DFT results

OH-terminated α-cristobalite SiO<sub>2</sub>(101), 4.9 single SiOH/nm², reaction O-SiH(NMe2)2* + H2O → O-SiH(NMe2)(OH)* + HNMe2 (co-reactant's ligand exchange; following O-H* + SiH(NMe2)3 → O-SiH(NMe2)2* + HNMe2; the grafted Si is bonded to one O of the surface), 1.63 nm² cell / HSE06-D3(BJ)//r2SCAN+rVV10 (remark: r2SCAN+rVV10 missed its lab check on barriers; a higher saddle may lie on the way) / E<sub>a</sub> from the adsorbed state 1.00 eV / relative energy of the transition state (zero = separated reactants) 0.26 eV